| crystal | symmetry | functional | bulk modulus B0 [GPa] |
|---|---|---|---|
| ZrNi2P2 | P-3m1 | GGA-PBEsol | 175 |
| Sn2Si5Ge | Pm | GGA-PBEsol | 71 |